DFT results

Task: estimate the HSE06 result for Au_Si in zincblende SiC (chemical potentials referenced to the elemental phases) (remark: not checked against measurements).
Answer: formation energy for E_F in the middle of the band gap 6.79 eV, equilibrium charge state for a mid-gap Fermi level 0.00 e, defect formation energy of the +2 charge state for E_F at the valence band edge 6.13 eV, defect formation energy of the +1 charge state for E_F at the valence band edge 6.21 eV, defect formation energy of the 0 charge state for E_F at the valence band edge 6.79 eV and defect formation energy of the -1 charge state for E_F at the valence band edge 8.43 eV

Task: estimate the B3LYP-D4/C-PCM result for the splitting of the Ge–N bond of Ge(OH)₃-NH₂ (a molecular model of the oxidised surface of germanium nitride) on reaction with HF in water (3 additional explicit water molecules, 1 M etchant, associative mechanism) (remark: this method missed its lab check; a structure keeps a stray imaginary mode).
Answer: rise in G at 25 °C evaluated between the same two points as the ωB97M-V barrier 36.5 kJ mol⁻¹

Q: What does harmonic transition-state theory on optB88-vdW//rev-vdW-DF2 give for the reaction SiHOC(CH3)(CHC(CH3)(O))* → acac* + SiH* on Ir(111) (acac: acetylacetonate) (remark: the same calculation in rev-vdW-DF2 missed its lab check on barriers)?
A: The log10 k_fwd (s⁻¹) at 200 °C is 5.7, the log10 k_fwd (s⁻¹) at 300 °C is 6.9, the log10 k_fwd (s⁻¹) at 400 °C is 7.8 and the log10 of the reverse rate coefficient in s⁻¹ per surface site at 300 °C, for unit coverages of the reacting species is 9.5.

Task: estimate the DD-PBE0 result for the chlorine-on-oxygen substitutional defect in amorphous indium-gallium-zinc oxide (In:Ga:Zn molar ratio of 5:1:6) (at an O site with original bond lengths of 1.90 and 1.93 Å (Zn–O) and 2.09 Å (In–O)) (remark: a learned potential made the glass; not checked against measurements; one site in one model; includes a lasting rearrangement of the glass).
Answer: energy of reaction of ½Cl₂ with the oxygen vacancy of charge 0 to give a filled site of charge +1 (Fermi level at the bottom of the conduction band, negative if energetically favourable) -1.84 eV and energy of reaction of ½Cl₂ with the oxygen vacancy of charge +2 to give a filled site of charge +1 (Fermi level at the bottom of the conduction band, negative if energetically favourable) -2.17 eV

Q: What does transition-state theory on ωB97M-V//r2SCAN+rVV10 with a CCSD(T) cluster correction give for the etch step (*O)SiF3 + HF(g) → *OH + SiF4(g) (HF breaking the last Si-O back bond, with a neighbouring group of the surface as the proton's relay; once the site has reacted with 1 HF) on hydroxylated α-quartz SiO₂(0001) with 9.7 geminal silanols per nm² (1.44 nm² surface cell) (remark: r2SCAN+rVV10 missed its lab check on barriers; a higher saddle may lie on the way)?
A: The log10 of the pseudo-first-order rate constant in s⁻¹ per free site, from the gas at 1 Torr and 25 °C is -10.3, the log10 of the pseudo-first-order rate constant in s⁻¹ per free site, from the gas at 1 Torr and 250 °C is -5.4, the log10 of the pseudo-first-order rate constant in s⁻¹ per free site, from the gas at 1 Torr and 600 °C is -2.7, the log10 of the surface reaction rate constant in s⁻¹ at 25 °C, from the adsorbed state is -7.5, the log10 of the surface reaction rate constant in s⁻¹ at 250 °C, from the adsorbed state is 0.6 and the log10 of the surface reaction rate constant in s⁻¹ at 600 °C, from the adsorbed state is 4.9.

Q: What does scalar-relativistic r2SCAN give for a single gas-phase pair of neutral Fe and W atoms (lowest electronic state found, head-on collision, vs. center-of-mass energy) (remark: not checked against measurements)?
A: The minimum interatomic separation R_min in a collision at 300 eV is 0.840 Å, the minimum interatomic separation R_min in a collision at 1000 eV is 0.638 Å and the minimum interatomic separation R_min in a collision at 3000 eV is 0.4627 Å.

Task: estimate the transition-state theory on optB88-vdW//r2SCAN+rVV10 result for tetrakis(dimethylamido)hafnium adsorbed on a full inhibitor layer of p-toluidine (bound by toluidine → C7H8N* + ½ H2; 2.0 per nm²) on clean W(110) (1.48 nm² supercell) (remark: not checked against measurements; with estimated vibrations).
Answer: Arrhenius activation energy for molecular desorption (250 °C) 1.01 eV, log10 of the first-order rate constant for molecular desorption in s⁻¹ at 150 °C 7.1, log10 of the first-order rate constant for molecular desorption in s⁻¹ at 250 °C 9.4 and log10 of the first-order rate constant for molecular desorption in s⁻¹ at 350 °C 10.9

Q: What does optB88-vdW//rev-vdW-DF2 give for the elementary step MoOCl₄* → MoCl₄* + O* on O-covered Mo(110) with 10.7 preadsorbed O atoms per nm² (surface cell area 1.12 nm²) (remark: the same calculation in rev-vdW-DF2 missed its lab check on clean surfaces' barriers; the layer has a lower arrangement that the search missed; the barrier may be far too high, as the path may not begin at the reactant's lowest pose; the layer rearranges into a higher form than its reference, and a lower one may exist)?
A: The E_a,app (from the gas-phase reactant) is -1.99 eV and the change in transition-state energy from the clean surface, with both energies relative to the gas is 3.87 eV.

Q: What does rev-vdW-DF2//r2SCAN+rVV10 give for the reaction O-H* + Hf(MeCp)2Me(OMe) → O-Hf(MeCp)2Me* + MeOH (Hf(MeCp)2Me(OMe) = methoxo(methyl)bis(methylcyclopentadienyl)hafnium) at a full inhibitor layer of acetylacetone (enol) (bound by Hacac + OH* → C5H7O2* + H2O; 3.3 per nm²), less one molecule per cell, on amorphous HfO₂ film surface with an areal OH density of 6.7/nm² (1.19 nm² supercell) (remark: not checked against measurements; a spectator ligand has slipped on or left its metal; one patch of a glass that a learned potential made)?
A: The E_TS relative to the separated reactants is 1.54 eV, the activation energy from the adsorbed state is 2.30 eV and the increase in TS energy caused by the inhibitor, relative to the uninhibited surface, each at its best site is 2.03 eV.

Task: estimate the transition-state theory on r2SCAN+rVV10 result for bis(ethylcyclopentadienyl)ruthenium adsorbed on AlN(0001) with 3/4 ML NH₂ and 1/4 ML NH₃ on the top-layer Al atoms (at a gas pressure of 10 Pa, in a 1.00 nm² simulation cell) (remark: not checked against measurements; crowded by its periodic images; the polar slab has an unscreened field).
Answer: log10 θ_mol,eq (fractional, non-reactive) at 250 °C -6.4

Q: What does HSE06+rVV10 on r2SCAN+rVV10 geometries give for single Mg atom on suspended single-layer 1H-MoSe₂ with one V_Se in the top face (remark: the same calculation in r2SCAN+rVV10 missed its lab check)?
A: The binding strength at the deepest site, measured from the isolated atom (positive if bound) is 2.30 eV, the ΔE_TS for atom permeation, referenced to the gas-phase atom is 1.95 eV, the energy at the most stable site relative to an adatom on the pristine sheet is -1.91 eV and the ΔE_TS for passing through the sheet (ref. adatom on pristine sheet) is 2.34 eV.

Q: What does r2SCAN + a Boltzmann-Landauer line model give for a polycrystalline C11b MoSi2 interconnect line with a 1 nm nonconducting liner (trench depth = 2 × width, 295 K, diffuse wall scattering, grains as long as the line is wide) (remark: not checked against measurements; some of the line model's inputs missed their lab checks; the grain boundaries' resistance may depend on the cell; the grain boundaries' resistance may not be converged)?
A: The per-length wire resistance in a 8 nm wide trench is 66000 Ω/μm, the per-length wire resistance in a 10 nm wide trench is 29600 Ω/μm, the per-length wire resistance in a 15 nm wide trench is 7530 Ω/μm, the per-length wire resistance in a 20 nm wide trench is 2990 Ω/μm, the per-length wire resistance in a 50 nm wide trench is 186 Ω/μm and the per-length wire resistance in a 12 nm wide trench is 15800 Ω/μm.

Q: What does scalar-relativistic CCSD(T) give for an isolated pair of neutral Al and Ru atoms (lowest electronic state found, relative to the separate atoms) (remark: not checked against measurements; less sure, as one determinant describes the pair poorly)?
A: The pair interaction energy at an interatomic distance of 0.7 Å is 376.9 eV.

Task: estimate the ωB97X-D3(BJ) result for gaseous BCl2(NSi2H6) (name: dichloro(disilylamino)borane).
Answer: Hirshfeld charge q(B) 0.19 e, Hirshfeld (stockholder) charge of each Cl atom -0.05 e and Hirshfeld charge on the disilylamido ligand -0.08 e

Task: estimate the r2SCAN result for an O atom (bonded to 1 In and 2 Ga; 3.40 Å from the defect) at an O vacancy holding two H (charge 0; as two H on metals; the missing O was bonded to 2 In and 1 Ga; nearest metals Ga at 1.9 Å, In at 2.1 Å, In at 2.2 Å, Ga at 3.6 Å and In at 3.7 Å) in amorphous oxide of In and Ga in the atomic ratio 1:1 (remark: not checked against measurements; a learned potential made the glass; with the core hole its sign may differ).
Answer: ΔE_B(O 1s, initial state) with respect to the pristine-film O average 0.01 eV and change in the atom's initial-state O 1s binding energy on introducing the defect 0.00 eV

Task: estimate the PBEsol result for interstitial vanadium diffusion in diamond cubic Si (path: the lowest for long-range travel, charge +2) (remark: the same calculation in r2SCAN missed its lab check).
Answer: volume of migration, defined as +∂E_m/∂p 8.8 Å^3, biaxial strain sensitivity of the activation energy for migration, (001) plane, tension positive, signed minimum over orientations -64 meV/%, highest slope of migration energy vs. tensile biaxial strain in the (001) plane among hop orientations -58 meV/%, minimum strain derivative of the migration barrier over orientations, uniaxial stress along [110] (tensile strain positive) -42 meV/% and max. dE_m/dε over orientations (uniaxial stress ∥ [110], tensile ε > 0) -12 meV/%